{"formula": "Ag-Cu-Ni-Sn compound Ag3Cu2NiSn2", "sg": "No. 160", "case": "at 12 gigapascals", "xc": "DFT-PBE", "density of states within about 0.2 eV of the Fermi level [states/eV per atom]": 0.332}
{"formula": "Zr2CSi", "sg": "No. 59", "case": "at 12 gigapascals", "xc": "DFT-PBE", "density of states within about 0.2 eV of the Fermi level [states/eV per atom]": 0.270}
{"formula": "molybdenum zirconium nitride MoZr2N3", "sg": "No. 164", "xc": "optB88-vdW", "density of states within about 0.2 eV of the Fermi level [states/eV per atom]": 0.532}
{"formula": "NbReS3Te", "sg": "No. 156", "xc": "vdW-DF-C09", "density of states within about 0.2 eV of the Fermi level [states/eV per atom]": 0.951}
{"formula": "titanium molybdenum nitride TiMoN2", "sg": "No. 164", "case": "at 15 gigapascals", "xc": "PW91", "density of states within about 0.2 eV of the Fermi level [states/eV per atom]": 0.268}
{"formula": "PtCuAsS2", "sg": "No. 36", "case": "-2.4% [010] uniaxial strain", "xc": "DFT-r2SCAN", "remark": "doubtful", "density of states within about 0.2 eV of the Fermi level [states/eV per atom]": 0.065}
{"formula": "Co-Cu compound CoCu", "sg": "No. 129", "xc": "DFT-PBE", "density of states within about 0.2 eV of the Fermi level [states/eV per atom]": 0.911, "mean Fermi velocity [10⁵ m/s]": 3.166, "spin polarisation near the Fermi level [%]": -58.51, "largest spin moment on one atom [μB]": 1.510}
{"formula": "rubidium tungsten chloride Rb2WCl6", "sg": "No. 225", "xc": "DFT-PBE", "density of states within about 0.2 eV of the Fermi level [states/eV per atom]": 1.338, "shear modulus (Hill average) [GPa]": 5.26, "Young's modulus (Hill average) [GPa]": 13.58, "elastic constant C11 [GPa]": 15.98, "elastic constant C12 [GPa]": 8.19, "elastic constant C44 [GPa]": 6.43}
{"formula": "Al-In compound AlIn", "sg": "No. 221", "xc": "DFT-PBE", "density of states within about 0.2 eV of the Fermi level [states/eV per atom]": 0.466, "mean Fermi velocity [10⁵ m/s]": 14.07}
{"formula": "B20 MnSi", "sg": "P213", "case": "+3% biaxial strain in the (111) plane", "xc": "DFT-PBE", "density of states within about 0.2 eV of the Fermi level [states/eV per atom]": 0.687, "spin polarisation near the Fermi level [%]": -46.03, "largest spin moment on one atom [μB]": 1.075, "energy relative to the unstrained cell [meV/atom]": 26.54, "mean in-plane stress, positive in tension [GPa]": 11.65, "measured": "unstrained MnSi (B20, P213): ordered moment = 0.4 μB (for Mn, approximate, low-temperature helical phase)"}
{"formula": "Zr2InC MAX phase", "case": "-1% equibiaxial strain in (0001)", "xc": "rSCAN", "remark": "doubtful: the average over energy may be far from the value at the Fermi level itself, and can even change the other way", "density of states within about 0.2 eV of the Fermi level [states/eV per atom]": 0.265}
{"formula": "InBSbAs", "sg": "P3m1", "xc": "DFT-PBE", "density of states within about 0.2 eV of the Fermi level [states/eV per atom]": 0.058}
{"formula": "iron silicide Fe2Si", "sg": "No. 194", "xc": "DFT-PBE", "density of states within about 0.2 eV of the Fermi level [states/eV per atom]": 0.857, "spin polarisation near the Fermi level [%]": -41.33, "largest spin moment on one atom [μB]": 2.258}
{"formula": "ZrVCSn", "sg": "Pmm2", "xc": "LAK", "density of states within about 0.2 eV of the Fermi level [states/eV per atom]": 0.599, "mean Fermi velocity [10⁵ m/s]": 3.218}
{"formula": "Sn5C3Ge2", "sg": "P3m1", "xc": "SCAN", "density of states within about 0.2 eV of the Fermi level [states/eV per atom]": 0.171}
{"formula": "platinum silicide Pt2Si", "sg": "No. 139", "case": "+2.4% equibiaxial strain in (110)", "xc": "DFT-PBEsol", "density of states within about 0.2 eV of the Fermi level [states/eV per atom]": 0.252, "mean Fermi velocity [10⁵ m/s]": 10.58, "energy relative to the unstrained cell [meV/atom]": 23.78, "mean in-plane stress, positive in tension [GPa]": 9.992}